- NbCo2Zn (P4/mmm): r2SCAN volume 13.2 Å³ per atom
- Li4Au2PbSn (P-4m2): r2SCAN volume 17.7 Å³ per atom